Calculated properties

HSE06 predicts that interstitial C near the SiO$_{2}$/4H-SiC interfaces on both polar faces (0.7 Å into the 4H-SiC from interface 2, the C face, (000-1), of 4H-SiC against SiO2, bonded to 1 C + 3 Si at charge +2, bonded to 1 C + 1 H + 2 Si at charge -2) (remark: one site in one model; this method missed its lab check) has an effective U for charge state +1 of 0.65 eV. RPBE ΔSCF on r²SCAN+rVV10 geometries predicts that an N atom (bonded to 3 C and Al) of gaseous (ethyldimethylamine)trihydridoaluminium (AlH3(NEtMe2)) (molecule in isolation) (remark: its lab check passed, but lacked some of these elements) has a N 1s CEBE (vs. vacuum, calibrated to one measured line) of 406.28 eV and a N 1s binding energy shift relative to N bonded to 3 H in gas-phase NH$_{3}$ of 0.76 eV. RPBE ΔSCF on r²SCAN+rVV10 geometries gives a C atom (bonded to H, 2 C and Fe; one of 10 alike) of gaseous bis(cyclopentadienyl)iron (FeCp2) (molecule in isolation) a C 1s CEBE (vs. vacuum, calibrated to one measured line) of 289.99 eV and a C 1s binding energy shift relative to C bonded to 4 H in gas-phase CH$_{4}$ of -0.85 eV. PBEsol gives the tetragonal (P42/nmc) phase of Hf$_{0.5}$Zr$_{0.5}$O$_{2}$ doped with Ga on 6.25% of cation sites, with 1.56% of the O sites vacant for charge compensation (epitaxial constraint: polar phase (111), biaxial strain -2%, orientation of lowest energy for this phase, 1 SQS, Hf$_{15}$Zr$_{15}$Ga$_{2}$O$_{63}$) (remark: not checked against measurements; the tetragonal cell is distorted, and is tetragonal only on average; the cell is held, and may deform if free) a direction-averaged optical permittivity of 5.19.